Calculated properties

Compound; Symmetry; Case; Functional; Remark; Result; lab value
orthorhombic CaNi5Al7; Imm2, no. 44; -; LDA; -; density of states within about 0.4 eV of the Fermi level 0.487 states/eV per atom; -
triclinic Cd2Zn4SeTe5; P1, no. 1; neutral Te vacancy (VTe) (site 5 of 5), 24-atom simulation cell; PBEsol+D3(BJ); -; "computed widest gap near the Fermi level 0.834 eV; computed gap between filled and empty levels 0.834 eV"; -
orthorhombic Pb7S5SeTe; Imm2, no. 44; neutral S vacancy (VS) (site 3 of 5), 28-atom supercell, elemental reference states; LDA; doubtful: it includes the strain energy of another functional's geometry; defect formation energy 2.61 eV; -
TiTa; P4/nmm; -; GGA-PBEsol; -; volume 17.1 Å³/atom; -
Nb2Au; -; (100)-oriented slab, approx. thickness 8 Å, W instead of the outermost Nb; AM05; -; work function 3.75 eV; -
Ir4Sb4TeS3; R3; -; TASK; -; computed band gap 1.50 eV; -
Nb6Mo5Ge; Immm; (001) surface, 20.3 Å film; HSE03; -; computed band gap 0.00 eV; -
trigonal TiMoSiC3; P3m1, no. 156; neutral Ti vacancy (VTi) (site 2 of 2), 48-atom simulation cell; GGA-PBEsol; -; density of states within about 0.4 eV of the Fermi level 0.239 states/eV per atom; -
monoclinic ordered Na0.75Li0.25N3; C2/m, no. 12; -; r²SCAN; -; "density 1.956 g/cm³; mean distance to the nearest neighbour 1.480 Å; lattice constant a 10.16 Å; lattice constant b 7.077 Å; lattice constant c 6.764 Å; β of the conventional cell 121.6 °"; -
orthorhombic InTiF5 (010); Imm2, no. 44; 8.9 Å thin film; GGA-PBEsol; -; "mean distance to the nearest neighbour 1.916 Å; distance between the film's outermost nuclei 7.434 Å; shortest distance between two atoms 1.769 Å"; -
monoclinic TiAu4; C2/m, no. 12; -; HISS; -; density of states within about 0.4 eV of the Fermi level 0.409 states/eV per atom; -
MgAgBi; P4/nmm; -; GGA-PBEsol; -; bulk modulus 55 GPa; -
tetragonal zircon bismuth vanadate; -; Bi-site Hf (Hf(Bi)), 1/6 substitution; MGGAC; -; "computed widest gap near the Fermi level 2.455 eV; computed gap between filled and empty levels 0.015 eV"; -
monoclinic Au2HgSiSSe3; Cm, no. 8; -; r²SCAN; -; volume 25.3 Å³/atom; -
hexagonal BeZn2STe2; P6_3mc, no. 186; S-site Se (SeS), 1/8 substitution; GGA-PBEsol; -; "computed widest gap near the Fermi level 0.537 eV; computed gap between filled and empty levels 0.537 eV"; -
IrAsTe; Pmn21; neutral Ir-on-Te antisite, 24-atom cell; PBEsol+SOC; doubtful; "net spin moment of the cell 0.060 μB; largest spin moment on one atom 0.021 μB"; -
cubic Cs2SrMgBr6; Fm-3m, no. 225; Sr-site La (LaSr), 25% La doping; GGA-PBEsol; doubtful: the moment doesn't fit the electron count, so bands are partly filled on this k-mesh; "net spin moment of the cell 0.750 μB; largest spin moment on one atom 0.349 μB"; -
CoPt6Ni5; Cmmm; (010) surface, 17.1 Å film; PET-OMat-S (machine-learned potential); -; surface energy 2.10 J/m2; -
cubic Ti4Rh4AsP3; P-43m, no. 215; -; TPSS; -; volume 16.0 Å³/atom; -
trigonal Hf3Zr3C4N2; P-3m1, no. 164; -; r²SCAN; -; "lattice constant a 3.280 Å; lattice constant c 16.08 Å"; -
FeCoPd4Ni10; C2/m; -; EAM (force field); -; volume 12.3 Å³/atom; -
tetragonal Sr2PdGa10; I4/mmm, no. 139; Sr-site Ba (BaSr), 1/4 substitution; r²SCAN; -; substitution energy -0.07 eV; -
tetragonal Mg6GaSn; P4/mmm, no. 123; neutral Ga on the Mg site (GaMg) (next to 4 Ga and 8 Mg), 32-atom simulation cell; HSE06; -; density of states within about 0.4 eV of the Fermi level 0.322 states/eV per atom; -
orthorhombic WCl3Br; Immm, no. 71; neutral Br interstitial (Br(i)), 30-atom simulation cell; B3PW91; -; "computed gap between filled and empty levels 1.162 eV; net spin moment of the cell 0.993 μB; largest spin moment on one atom 0.392 μB"; -
monoclinic Sn2Ge3Se4Te (010); Cm, no. 8; 8.2 Å thin film; GGA-PBEsol; -; electron affinity 4.10 eV; -
BiSb3Te6; Pm; sheet, 2 layers; rev-vdW-DF2; -; ionization energy 5.01 eV; -
B1 tantalum carbide; -; -; r²SCAN; -; "lattice constant a 4.469 Å; density 14.36 g/cm³; mean distance to the nearest neighbour 2.234 Å; mean distance from Ta to its 6 nearest neighbours 2.234 Å"; a = 4.455 Å (rock-salt (B1), most probable value of several determinations), density = 14.5 g/cm³ (NaCl type, X-ray density)
monoclinic Rb2ZnAsH; P2_1/m, no. 11; neutral Rb vacancy (VRb) (17-fold site), 30-atom simulation cell; SCAN+rVV10; -; "net spin moment of the cell 0.999 μB; largest spin moment on one atom 0.134 μB"; -
trigonal SrNi2F6 (11-20); P-31m, no. 162; 5.2 Å thin film; r²SCAN; -; electron affinity 4.22 eV; -
monoclinic Zn3GeTe2F6; C2, no. 5; -; WC; doubtful: it includes the strain energy of another functional's geometry; energy of formation -1.67 eV/atom; -
Ga8PAs7; I-42m; Ge substituting for Ga (next to 3 As and 1 P), 1 in 16; r²SCAN+SOC; doubtful; substitution energy 1.67 eV; -
rhombohedral Y4PdAg2Ga; R-3m, no. 166; Ga-site In (InGa), 1/4 substitution; GGA-PBEsol; -; density of states within about 0.4 eV of the Fermi level 0.689 states/eV per atom; -